Simulation summary

We ran MS-PBEl on Br substituting for Te in Sc2AsTe in R-3m (1 in 7) and found that its average DOS within approximately ±0.4 eV of the Fermi level is 0.450 states/eV per atom. When YHfCo4 in F-43m is calculated with r²SCAN, the average DOS within approximately ±0.4 eV of the Fermi level is 0.779 states/eV per atom, the spin polarization around the Fermi energy is -35.33 % and the largest atomic spin magnetic moment is 1.292 μB. When substitutional lead on the iron site (Pb_Fe) in B2 FeCo (site fraction 1/16) is calculated with PBEsol, the average DOS within approximately ±0.4 eV of the Fermi level is 0.876 states/eV per atom, the spin polarization around the Fermi energy is -61.75 %, the net spin magnetisation per cell is 67.5 μB and the largest atomic spin magnetic moment is 2.737 μB. When substitutional calcium on the barium site (Ca_Ba) in Al4Ga3Ba in P4/mmm (site fraction 1/4) is calculated with r²SCAN, the average DOS within approximately ±0.4 eV of the Fermi level is 0.240 states/eV per atom. We ran r²SCAN on AlAu in Pnma and found that its average DOS within approximately ±0.4 eV of the Fermi level is 0.236 states/eV per atom. When Co substituting for Mn in MnPd5S in P4/mmm (1 in 4) is calculated with WC, the average DOS within approximately ±0.4 eV of the Fermi level is 0.589 states/eV per atom, the spin polarization around the Fermi energy is -11.49 %, the net spin magnetisation per cell is 17.26 μB and the largest atomic spin magnetic moment is 4.174 μB. When substitutional cadmium on the zinc site (Cd_Zn) in Zn2AuBaSi in I4mm (site fraction 1/10) is calculated with r2SCAN+SOC, the average DOS within approximately ±0.4 eV of the Fermi level is 0.357 states/eV per atom. When substitutional cobalt on the palladium site (Co_Pd) in Pd6Y2B in Fm-3m (site fraction 1/24) is calculated with r2SCAN+rVV10, the average DOS within approximately ±0.4 eV of the Fermi level is 0.391 states/eV per atom. When the neutral rhodium vacancy (V_Rh) (5-fold site) in Rh3La2MgGe4 in P-4m2 (supercell of 30 atoms) is calculated with r2SCAN+SOC, the average DOS within approximately ±0.4 eV of the Fermi level is 0.576 states/eV per atom. When PtHfSe3Te in C2/m is calculated with r2SCAN+D3(BJ), the average DOS within approximately ±0.4 eV of the Fermi level is 0.202 states/eV per atom. We ran WC on Mo2Ga2C in P63/mmc and found that its average DOS within approximately ±0.4 eV of the Fermi level is 0.435 states/eV per atom. When ordered Ta0.75Nb0.25Ir2 in P1 is calculated with LDA, the average DOS within approximately ±0.4 eV of the Fermi level is 0.654 states/eV per atom. When substitutional lead on the iridium site (Pb_Ir) in Ir2LaB2N in I4/mmm (site fraction 1/10) is calculated with HSE06, the average DOS within approximately ±0.4 eV of the Fermi level is 0.232 states/eV per atom. When neutral antisite tellurium on the indium sublattice (Te_In) in copper indium telluride (CuInTe2) in R3m (supercell of 28 atoms) is calculated with r²SCAN, the average DOS within approximately ±0.4 eV of the Fermi level is 0.255 states/eV per atom. We ran r²SCAN on Mg substituting for In in Sc3Zn2In in P4/mmm (11.1% Mg) and found that its average DOS within approximately ±0.4 eV of the Fermi level is 0.661 states/eV per atom. We ran PBEsol on Co substituting for Ru (13-fold site) in MoRu3Si2 in P4/mmm (1 in 12) and found that its average DOS within approximately ±0.4 eV of the Fermi level is 0.446 states/eV per atom. When Cd substituting for Cu in B2 PdCu in Pm-3m (1 in 16) is calculated with PBEsol+SOC (remark: doubtful), the average DOS within approximately ±0.4 eV of the Fermi level is 0.878 states/eV per atom. We ran r²SCAN on substitutional carbon on the oxygen site (C_O) in BiLa3O in R-3m (site fraction 1/7) and found that its average DOS within approximately ±0.4 eV of the Fermi level is 0.966 states/eV per atom. When SnGa2Au2 in P63/mmc is calculated with r²SCAN, the average DOS within approximately ±0.4 eV of the Fermi level is 0.294 states/eV per atom. We ran r²SCAN on substitutional manganese on the iron site (Mn_Fe) in Ni9Fe2Cr in P4/mmm (site fraction 1/8) and found that its average DOS within approximately ±0.4 eV of the Fermi level is 0.719 states/eV per atom, its spin polarization around the Fermi energy is -5.00 %, its net spin magnetisation per cell is 59.52 μB and its largest atomic spin magnetic moment is 3.665 μB. We ran r2SCAN+SOC on Ir2La3 in R-3 and found that its average DOS within approximately ±0.4 eV of the Fermi level is 0.757 states/eV per atom. We ran r2SCAN+SOC on substitutional tin on the gallium site (Sn_Ga) in GaIr2Y5 in Fmmm (site fraction 1/4) and found that its average DOS within approximately ±0.4 eV of the Fermi level is 0.852 states/eV per atom. We ran HSE06 on substitutional silicon on the arsenic site (Si_As) (site 2 of 3) in CuPt3Ca2As4 in C222 (site fraction 1/12) and found that its average DOS within approximately ±0.4 eV of the Fermi level is 0.274 states/eV per atom. We ran PBEsol on substitutional palladium on the rhodium site (Pd_Rh) in Rh3W in P63/mmc (site fraction 1/18) (remark: doubtful: the average over energy may be far from the value at the Fermi level itself, and can even change the other way) and found that its average DOS within approximately ±0.4 eV of the Fermi level is 0.708 states/eV per atom. When Sc3Se2S2 in P-1 is calculated with PBEsol, the average DOS within approximately ±0.4 eV of the Fermi level is 0.285 states/eV per atom. We ran vdW-DF-cx on WSi4C5 in R3m and found that its average DOS within approximately ±0.4 eV of the Fermi level is 0.255 states/eV per atom. We ran HSE06 on D024 TiPd3 in P63/mmc and found that its average DOS within approximately ±0.4 eV of the Fermi level is 0.255 states/eV per atom. When ordered Sc1.5In0.5N in P63/mmc is calculated with HISS (remark: doubtful), the average DOS within approximately ±0.4 eV of the Fermi level is 0.264 states/eV per atom. We ran r2SCAN+SOC on substitutional strontium on the rubidium site (Sr_Rb) in OsAcRb2O6 in Fm-3m (site fraction 1/8) and found that its average DOS within approximately ±0.4 eV of the Fermi level is 0.452 states/eV per atom. When neutral antisite scandium on the rhodium sublattice (Sc_Rh) (next to 6 Ga, 6 Rh and 2 Sc) in Ga3Rh4Sc in Pmmm (supercell of 32 atoms) is calculated with r2SCAN+SOC, the average DOS within approximately ±0.4 eV of the Fermi level is 0.352 states/eV per atom. We ran WC on Ag2Au7 in P-31m (remark: doubtful) and found that its average DOS within approximately ±0.4 eV of the Fermi level is 0.327 states/eV per atom. When the neutral silver vacancy (V_Ag) (site 2 of 3) in CuAg3 in P4/nmm (supercell of 32 atoms) is calculated with LDA, the average DOS within approximately ±0.4 eV of the Fermi level is 0.286 states/eV per atom.